DFT results

- Al2O3 (C2/c): r2SCAN mean Bader basin volume (Al) 3.3 Å³, mean Bader basin volume (O) 13.2 Å³
- C17H13AgClN3O4S (P-1): r2SCAN+rVV10 calculated least direct gap 1.69 eV
- orthorhombic MgZnMnSiO6 (Cmce): r2SCAN+U electron mass (along a) 0.99 m_e, electron mass (along b) 6.6 m_e, electron mass (along c) 10 m_e
- orthorhombic AmZn3P3 (Cmcm): r2SCAN sizes of spin moments (with spin-orbit coupling, Am) 5.80 μB
- rhombohedral CsLi2P (R-3m): HSE06 calculated least direct gap 1.32 eV, calculated band gap with spin-orbit coupling 1.30 eV
- NiMoO(PO4)2 (Pnma): r2SCAN+U effective density of valence states at 300 K 2.8e+20 per cm³, distance to the next valence band of its spin 0.00 eV, distance to the valence top of the other spin 0.20 eV
- VFe8 (I4/mmm): r2SCAN wavelength (dip in reflectance) 400 nm, reflectance (dip in reflectance) 52 %
- orthorhombic Sr2YNi2AlO7 (Ima2): HSE06 sizes of the largest moments within atomic spheres (Ni) 1.63 μB
- monoclinic Na2MgThTe4 (P2/m): r2SCAN r2SCAN gap without the coupling 1.52 eV
- monoclinic CuSbTe3 (P21/m): r2SCAN+rVV10 mean interband ε2 from 800 to 2500 nm 25
- orthorhombic SrPt3Ge (Cmcm): r2SCAN states at the Fermi level per eV per atom of its element (Sr 4d) 0.083, states at the Fermi level per eV per atom of its element (Pt 5d) 0.17, states at the Fermi level per eV per atom of its element (Ge 4s) 0.026, states at the Fermi level per eV per atom of its element (Ge 4p) 0.25
- orthorhombic LaTiO2N (I212121): r2SCAN shifted to the HSE06 gap refractive index at long wavelengths 2.66, electronic permittivity 7.06, refractive index at 589 nm 2.94, birefringence at long wavelengths 0.374, birefringence at 589 nm 0.722, onset of direct absorption at 1 per μm 2.32 eV
- monoclinic Pt5Ge (C2/m): r2SCAN nearest neighbours (Pt–Ge) 2.57 Å, nearest neighbours (Pt–Pt) 2.71 Å
- Zr5TiPd4 (P4/mmm): r2SCAN (remark: metallic, and in good metals electrons carry most of the heat) bulk over shear modulus 3.81, longitudinal sound speed 4.64 km/s, transverse sound speed 2.05 km/s, mean sound speed 2.31 km/s, Debye temperature 258 K, minimum lattice thermal conductivity 0.69 W/(m K)
- tetragonal Ba2CaPt4Bi3 (P-4m2): r2SCAN+rVV10 formation energy -0.76 eV per atom
- tetragonal Cs2NbCl5F (I4mm): r2SCAN+rVV10 field gradient Vzz (Cs) 3.54 ×10²¹ V/m², field gradient's asymmetry (Cs) 0.60, quadrupole coupling size (Cs) 0.293 MHz, highest NQR line (Cs) 0.061 MHz, field gradient Vzz (Nb) 5.15 ×10²¹ V/m², field gradient's asymmetry (Nb) 0.00
- monoclinic K2NaYCl6 (P21/c): r2SCAN+rVV10 field gradient Vzz (K) -0.74 ×10²¹ V/m², field gradient's asymmetry (K) 0.33, quadrupole coupling size (K) 1.08 MHz, highest NQR line (K) 0.552 MHz, field gradient Vzz (Na) -0.157 ×10²¹ V/m², field gradient's asymmetry (Na) 0.99
- 33R-SiC: r2SCAN hole mass (in the ab plane) 1.2 m_e, hole mass (along c) 2.1 m_e [experimental value: SiC (4H, P63mc): hole mass 0.66 m_e (in the basal plane); SiC (6H, P63mc): hole mass 1.85 m_e (along c)]
- BaZrTeO6 (P-31c): r2SCAN distance to the next valence band 0.04 eV
- RbZnP (P-6m2): r2SCAN+rVV10 energy above hull 0.0 meV/atom, cohesive energy 2.57 eV/atom, density 3.93 g/cm³
- monoclinic K3Nd(PO4)2 (P21/m): r2SCAN distance to the next valence band 0.00 eV
- monoclinic Co2TaTe3 (P21/m): r2SCAN+rVV10 nearest neighbours (Co–Co) 2.51 Å, nearest neighbours (Co–Te) 2.55 Å, nearest neighbours (Co–Ta) 2.60 Å
- tetragonal TiV2Fe3 (P4/mmm): r2SCAN interband ε2 (0.5 eV) 57, interband ε2 (0.75 eV) 33, interband ε2 (1 eV) 28, interband ε2 (1.25 eV) 26, interband ε2 (1.5 eV) 24, interband ε2 (2 eV) 18
- hexagonal MoFeP2 (P63/mmc): r2SCAN elastic constant (C11) 315 GPa, elastic constant (C12) 97.7 GPa, elastic constant (C13) 126 GPa, elastic constant (C33) 379 GPa, elastic constant (C44) 175 GPa